Calculated properties

| crystal | symmetry | functional | remark | result |
|---|---|---|---|---|
| Ra2PrInSe5 | Cmc21 | HSE06 hybrid DFT | without spin-orbit coupling | HSE06 hole DOS mass 1.09 m0; n-type DOS effective mass m_d* at the HSE06 level 0.26 m0; hole Fermi surface complexity factor (HSE06) 1.5; smallest eigenvalue of the HSE06 hole effective mass tensor 0.38 m0; HSE06 hole effective mass along the heaviest direction 2.19 m0; smallest HSE06-calculated vertical energy distance from the hole band to the next band near the VB edge 0.05 eV |
| CaCdO2 | R-3m | HSE06 with spin-orbit coupling where it matters, at 300 K | - | HSE06 hole DOS mass 2.37 m0 |
| SrCaYRuO6 | Pc | HSE06 with spin-orbit coupling where it matters, at 300 K | without spin-orbit coupling | HSE06 hole DOS mass 3.94 m0 |
| AgGa3P2Se2 | P-4m2 | HSE06 with spin-orbit coupling where it matters, at 300 K | - | HSE06 hole DOS mass 0.80 m0 |